Crystal & Symmetry & System & Method & Remark & Result \\
\hline
gas-phase reaction Zr(iBu)Cl3 → ZrHCl3 + Me2C=CH2 & - & - & PBE0-D3(BJ) & - & imaginary frequency of the transition state (absolute value) 202 1/cm; d$_{TS}$(C-H), breaking bond 1.863 Å; d$_{TS}$(Zr-C), breaking bond 2.470 Å; Zr···H separation in the TS structure for the nascent bond 1.836 Å \\
RuCl2(CO) adsorbed on Ru(0001) with an O precoverage of 9.8 nm⁻² & - & simulation cell of 1.02 nm² in the surface plane & r2SCAN+rVV10//rev-vdW-DF2 & the same calculation in rev-vdW-DF2 missed its lab check on clean surfaces; the layer rearranges into a higher form than its reference, and a lower one may exist & ΔE$_{form}$, energy zero set by solid Ru and CH$_{4}$, H$_{2}$O, HCl and H$_{2}$ gases 0.81 eV \\
Ge(110) surface with all other surface sites capped by H & - & reaction SiH2Cl2(g) → SiHCl2* + H* (dissociative adsorption) at two bonded surface atoms (bare Ge and bare Ge), 1.36 nm² cell & HSE06-D3(BJ)//r2SCAN+rVV10 with a ωB97M-V cluster correction & not checked against measurements & E$_{ads}$ before reaction (negative = bound) -0.48 eV; reaction energy ΔE, separated reactants → product -1.86 eV \\
Si$_{2}$N$_{2}$O (disilicon dinitride oxide) & Cmc2$_{1}$ & oxygen divacancy, charge +1, spin 1/2, about Cs symmetry, nucleus: O with 2 Si at 1.63 to 1.64 Å, 3.68 Å from the atom with the most spin, mean of 2 alike & DD-PBE0 on HSE06 geometries & this charge is never the stable one & isotropic ¹⁷O hyperfine constant A$_{iso}$ -3.06 MHz; anisotropic part b of the ¹⁷O hyperfine interaction (A∥ = a$_{iso}$ + 2b) -0.41 MHz; oxygen-17 quadrupole coupling constant (QCC) -5.78 MHz; net unpaired spin inside the atomic Voronoi polyhedron 0.002 electrons \\
gas-phase reaction Ge(NEtMe)2 → Ge(NHMe)(NEtMe) + C2H4 & - & - & PBE0-D3(BJ) & not checked against measurements & reaction enthalpy change, ΔH$_{rxn}$ (298 K) 81.6 kJ mol⁻¹; reaction entropy ΔS$_{r}$ (298 K, 1 bar) 178 J/(mol K) \\
Ni$_{2}$Si (dinickel silicide) & Pnma & (102)-oriented surface, outer planes as cut: Ni2/Ni/Ni/Si at depths of 0.0/0.5/0.9/1.1 Å, axes: 5.0 × 3.7 × 7.0 Å & RPBE//rev-vdW-DF2 & not checked against measurements & surface energy 1.72 J/m2 \\
hydrogenation of the surface acac ligand to Hacac* by NH$_{3}$*, leaving NH$_{2}$*, on Pt(111) & - & Hacac: acetylacetone (enol), acac: acetylacetonate & RPBE//rev-vdW-DF2 & not checked against measurements & reaction energy E$_{rxn}$, non-interacting separate adsorbates 0.45 eV \\
the reaction CH3Br* → CH3* + Br* on Mo(110) & - & - & rev-vdW-DF2 & - & d$_{TS}$(C-Br), breaking bond 2.53 Å; ν$_{imag}$ of the transition state (magnitude, slab frozen) 267 1/cm; net adsorbate charge at the transition state from Bader analysis -0.45 e; zero-point vibrational energy correction to the forward reaction barrier -0.08 eV \\
Si(100)-(2×1) with two H atoms per dimer, one at each end & - & Al atom (in C2H6Al; bonded to 2 C, and to Si of the surface) of the adsorbed product of the step Si-H* + AlMe3 → Si-AlMe2* + CH4, coverage 0.85 per nm² & PBEsol ΔSCF on r2SCAN+rVV10 geometries & not checked against measurements; the product may have lower forms & Al 2p3/2 binding energy shift relative to Al bonded to 3 C in gas-phase trimethylaluminum -1.32 eV \\
NiO (100) surface, no adsorbates & - & reaction Ni* + HCOOH(g) → Ni(HCOO)* + H* (on O) at a top Ni atom (originally bonded to 5 O), 1.38 nm² cell & ωB97M-V//r2SCAN+rVV10 & not checked against measurements & reaction energy for uptake of the ligand -1.40 eV \\
gaseous GaMe2(OiPr)⁺ & - & doublet, cation of: isopropoxodimethylgallium & ωB97X-D3(BJ) & - & E$_{ZPE}$ 4.577 eV \\
[Ni(SO$_{3}$)(H$_{2}$O)$_{5}$] dissolved in water & - & octahedral, triplet, ligand bound by 1 O; ligand, in any protonation state: sulfite & B3LYP-D4/C-PCM with 12 explicit outer waters & - & mean nickel–ligand oxygen bond length 2.103 Å; mean Ni–O(H2O) bond length 2.102 Å; n$_{HB}$ donated to outer-shell waters 6; hydrogen-bond number N$_{HB}$ (donor: outer waters, acceptor: solute) 6 \\
low-density non-crystalline InGaZnO$_{4}$ (mass density 5.24 g/cm³) & - & O atom (bonded to 1 In and 2 Ga; 3.44 Å from the defect) at an O vacancy (charge 0; the missing O was bonded to 2 Ga and 1 Zn; nearest metals Zn at 1.5 Å, Ga at 1.5 Å, Ga at 2.6 Å, In at 3.3 Å and In at 3.8 Å) & r2SCAN & such values missed their lab check; a learned potential made the glass; includes a lasting rearrangement of the glass & ¹⁷O quadrupolar coupling constant C_Q 3.10 MHz; asymmetry η$_{Q}$ of the quadrupole coupling tensor 0.34 \\
hydroxylated α-Al$_{2}$O$_{3}$(0001) surface with 15.3 bridging OH groups per nm² & - & Al atom (in AlCl; bonded to Cl, and to 3 O of the surface) of the adsorbed product of the step O-H* + O-AlMeCl* → (O)2AlCl* + CH4 (earlier: AlMe2Cl monomer binds at O-H and loses Me as CH4), coverage 0.73 per nm² & r2SCAN+rVV10 & the product may have lower forms & bonded Al–Cl distance 2.15 Å; minimum Al–O bond distance to the substrate 1.71 Å; d$_{max}$(Al–O) to the surface 1.84 Å; vertical position with respect to the top non-H surface atom prior to adsorption 0.6 Å \\
ferroelectric orthorhombic hafnium oxide & - & molybdenum interstitial & G₀W₀@r2SCAN + r2SCAN relaxation energies & a lower state may be missing; less sure for a partly filled d or f shell; the host's gap may be too narrow; not converged with the cell's size; not checked against measurements & trap level E$_{t}$ − E$_{v}$ (+2/+1) 3.42 eV; trap level E$_{t}$ − E$_{v}$ (+1/0) 4.26 eV \\
clean Cu(111) surface & - & tetrakis(ethylmethylamido)hafnium adsorbed on a full inhibitor layer of ethanol (bound by EtOH → C2H5O* + ½ H2; 4.7 per nm²), less one molecule per cell,, 1.48 nm² cell, gas at 10 Pa & transition-state theory on optB88-vdW//r2SCAN+rVV10 & not checked against measurements; with estimated vibrations & log₁₀ of the equilibrium fractional surface coverage of the undissociated molecule at 250 °C, reactions excluded -5.6 \\
(101) surface of α-cristobalite SiO$_{2}$ with 4.9 chlorine atoms per square nanometer & - & etch step (*O)3SiCl + HF(g) + H2O(g) → (*O)3SiF + HCl(g) + H2O(g) (HF replacing Cl, with H2O as the proton's relay), 1.63 nm² cell & rev-vdW-DF2//r2SCAN+rVV10 & not checked against measurements & coadsorption energy E$_{coads}$ of both reactant molecules (negative = bound) -0.74 eV; energy of the separated products relative to the separated reactants -0.47 eV; reaction energy ΔE$_{r}$ (free reactants to adsorbed products, desorption excluded) -1.04 eV; ΔE$_{des}$ for removal of both gas-phase products 0.57 eV \\
otherwise clean (10$\bar{1}$0)-oriented AlN surface & - & reaction In(CH3)3(g) + NH2* → NH(In(CH3)2)* + CH4(g) (exchange with a surface group; the two bonds swap partners) at a surface Al atom, a neighbouring N bears H, 1.23 nm² cell & r2SCAN+rVV10 & not checked against measurements; the reference surface relaxed to a lower form; the surface rearranged as it relaxed & E$_{a}$ from the adsorbed state 1.77 eV; E$_{TS}$ − E(separated reactants) -0.69 eV \\
bare (100) face of TiN & - & reaction HfCl4 → HfCl3* + Cl* at a full inhibitor layer of aniline (bound by aniline → C6H6N* + ½ H2; 4.5 per nm²), 1.78 nm² cell, gas at 10 Pa & transition-state theory on rev-vdW-DF2//r2SCAN+rVV10 & not checked against measurements; from a constrained structure, not a true saddle; the inhibitors move aside, over an unknown barrier; with estimated vibrations & Arrhenius activation energy E$_{a}$ with the adsorbed state as initial state, T = 250 °C 1.54 eV; log10(k/s⁻¹) from the adsorbed state at 250 °C -3.3; log10 of the reaction probability per impingement at T = 250 °C -18.5 \\
polar o-ZrO$_{2}$ with 3.12% of the cations replaced by Ba and 1.56% of the O sites left vacant as compensation & - & (111) film at +1% biaxial strain, one quasi-random Zr31BaO63 cell, uniform polarization reversal with oxygen crossing the cation planes, through Pbcm & r2SCAN+rVV10 & this method missed its lab check; real films switch at far lower fields & homogeneous-switching coercive field from the path's steepest slope, forward 15.1 MV/cm; intrinsic E$_{c}$ from the steepest slope of the path (backward) 14.0 MV/cm \\
HfZrO$_{4}$ (HZO) & P$\bar{1}$ & tantalum-for-hafnium substitution, an ordered alloy & DD-RSH-CAM & a charge may not be stable; the carriers may be the host's own; this method missed its lab check & q$_{min}$ (lowest stable charge state) -2 e \\
gas-phase dissociative electron attachment e⁻ + SiPh(OMe) → SiPh + OCH3⁻ & - & - & CCSD(T)//ωB97X-D3(BJ) & not checked against measurements & thermodynamic energy threshold E$_{thr}$ at 0 K 3.19 eV \\
gas-phase reaction MnCp(CO)2(PEt3) → MnCp(CO)2 + PEt3 & - & - & ωB97M(2)//PBE0-D3(BJ) & this method missed its lab check; far from the other functionals; a ground state's spin is unsure & bond dissociation enthalpy (BDE) at 298 K 334.3 kJ mol⁻¹ \\
ligand exchange between SnCl$_{4}$ and SiH$_{3}$N(CH$_{3}$)$_{2}$ to give Sn(N(CH$_{3}$)$_{2}$)Cl$_{3}$ and SiH$_{3}$Cl in the gas phase & - & - & PW6B95-D3(BJ)//ωB97X-D3(BJ) & not checked against measurements & H(TS) − H(separated reactants) at 298 K on the singlet (S = 0) surface 28.0 kJ mol⁻¹ \\
an isolated pair of neutral Sb and Bi atoms & - & lowest electronic state found, relative to the separate atoms & scalar-relativistic r2SCAN & not checked against measurements & pair potential V(r) at r = 0.9 Å 592.7 eV; pair potential V(r) at r = 1 Å 376.5 eV; pair potential V(r) at r = 1.1 Å 241.1 eV \\
N_O in amorphous In-Zn oxide (In:Zn = 1:2) & - & at an O site originally bonded to In at 2.11 Å, In at 2.13 Å, In at 2.26 Å, In at 2.32 Å & HSE06 (relaxed in HSE06) & a learned potential made the glass; not checked against measurements, and a related check on crystals missed; one site in one model & trap depth E$_{c}$ − E$_{t}$ (0/-1) 1.21 eV; trap level E$_{t}$ − E$_{v}$ (0/-1) 0.91 eV \\
bare W(110) & - & reaction [I]* + Hf(NMe2)4 → NMe2* + [I]Hf(NMe2)3 (Hf(NMe2)4 = tetrakis(dimethylamido)hafnium) at a full inhibitor layer of iodoethane (bound by EtI → C2H4* + I* + ½ H2; 2.7 per nm²), 1.48 nm² cell & r2SCAN+rVV10 & an unconfirmed saddle & Hf–I distance between the reacting atoms in the transition state 3.41 Å; Hf–N distance between the reacting atoms in the transition state 2.47 Å; N–W distance between the reacting atoms in the transition state 2.60 Å \\
zincblende gallium phosphide & F$\bar{4}$3m & oxygen-for-phosphorus substitution, charge 0, spin 1/2, about C3v symmetry, nucleus: P with 4 Ga at 2.35 to 2.36 Å, 2.36 Å from the atom with the most spin, mean of 3 alike & PBEsol on HSE06 geometries & the isotropic part lacks core polarization; in a test radical the isotropic part was over 25% off the all-electron value & isotropic hfcc a(³¹P) 56.1 MHz; b(³¹P) (A∥ = a + 2b) 11.9 MHz \\
amorphous oxide with a metal composition of In:Ga:Zn = 3:2:1 & - & O atom (bonded to 2 In and 1 Ga; 2.89 Å from the defect) at an O vacancy holding one H (charge +1; as H on metal; the missing O was bonded to 2 In, 1 Ga and 1 Zn; nearest metals Ga at 1.9 Å, Zn at 2.5 Å, In at 2.7 Å, In at 3.1 Å and In at 3.6 Å) & r2SCAN & such values missed their lab check; a learned potential made the glass & ¹⁷O quadrupolar coupling constant C_Q 5.08 MHz; asymmetry η$_{Q}$ of the quadrupole coupling tensor 0.60 \\
β-Si3N4(0001) with 6.0 OH and 6.0 NH per nm² & - & bis(acetylacetonato)dicarbonylruthenium adsorbed, 1.50 nm² cell & HSE06-D3(BJ)//r2SCAN+rVV10 & not checked against measurements; the slab has a lower form & adsorption energy for molecular (undissociated) adsorption, negative if favorable -0.94 eV \\
gas-phase dissociative ionization e⁻ + SiH(NHtBu) → Si(NHtBu) + H⁺ + 2 e⁻ & - & - & ωB97M-V//ωB97X-D3(BJ) & not checked against measurements & thermodynamic energy threshold E$_{thr}$ at 0 K 16.72 eV \\
isolated slab with 5 metal-atom layers built from bulk ferroelectric Pca21 ZrO$_{2}$ in the (111) orientation & - & polar axis c, at -1.5% biaxial strain, with 1 × (OH⁻ added on the positive face and H⁺ added on the negative face) per 44 Å² cell & one-shot HSE06 on r2SCAN+rVV10 orbitals and geometries & not checked against measurements; sensitive to the arrangement of H; the k-mesh can miss a band edge & electron affinity χ of the positively poled surface, referenced to the bulk conduction band minimum 1.91 eV; EA (bulk band edge, negative polar face) 1.69 eV \\